{"compound": "Na2MgSe2", "space_group": "Ibam", "method": "PET-OMat-S+D3(BJ) (machine-learned potential)", "formation energy per atom [eV per atom]": -1.2}